Simulation summary

crystal	space group	method	remark	result
orthorhombic Ca₂MnS₃	Pnma	Boltzmann equation in r²SCAN+rVV10	-	share of the lattice thermal conductivity that is tunnelling between modes at 300 K by the Boltzmann equation in r2SCAN 14.74 %; mean width of the phonons, as a share of their frequency, at 300 K by the Boltzmann equation in r2SCAN 2.14 %
Sc12Co6Sn	Im-3	DFT-r2SCAN	-	shear modulus 44 GPa; Young's modulus 112 GPa
monoclinic Na₂ZrS₃	C2/m	DFT-r2SCAN	-	volume 20.9 Å³ per atom
Fe8Ga	R-3	DFT-r2SCAN	-	ratio of the second-greatest to the greatest of the three principal plasma energies 1; share of sunlight that a flat surface absorbs 38 %; transmittance of daylight through a film 200 nm thick 0.00 %; plasmonic quality −ε1/ε2 at 555 nm 0.16; reflectance at 555 nm 55 %; contrast of the reflectance between polarisations at 555 nm 3 points
Pb3GeO8	Immm	hybrid HSE06, quasi-harmonic to first order	-	thermal expansion along c at 300 K by HSE06 9.4 10⁻⁶/K
AgCuInGaTe4	I-4	r²SCAN+rVV10	-	density 6.00 g/cm³; energy above competing phases 5 meV/atom; cohesive energy 3.19 eV/atom
wolframite InTaO₄	-	DFT-r2SCAN	-	net magnetic moment 0.00 μB per atom
monoclinic K₃TbF₆	P2₁/c	DFT-HSE06	4f levels left out	computed band gap 8.69 eV
monoclinic SiC₂N₆H₁₂F₆	C2/m	r²SCAN+D4	-	shear modulus 7 GPa; Young's modulus 19 GPa
Ag3AsSe4	Pmn21	DFT-r2SCAN	-	formation energy -0.11 eV per atom
Li2Ca3Zn2P4	P-3m1	BSE on r²SCAN	-	linear dichroism of the P K edge 0.09 Mb; depth of the P K edge's first peak under the conduction band by the Bethe-Salpeter equation -1.3 eV
hexagonal Ti₃ZnC₂	P6₃/mmc	DFT-r2SCAN	-	shear modulus 102 GPa; Young's modulus 250 GPa
Fe7Ni5	P4/mmm	DFT-r2SCAN	-	formation energy -0.07 eV per atom
orthorhombic Lu₂CdO₄	Pnma	DFT-r2SCAN	-	bulk modulus 86 GPa
cubic MnCu₃	Pm-3m	r²SCAN+DMFT at 600 K with a fixed double counting	-	resistivity's change with a tenth of the assumed scattering rate 13 %; paramagnet's power factor at 600 K by DMFT 21.2 μW/(cm K²); paramagnet's electronic thermal conductivity at 600 K by DMFT 17.2 W/(m K)
hexagonal KNi₂Ga₉	P-62m	DFT-r2SCAN	-	net magnetic moment 0.00 μB per atom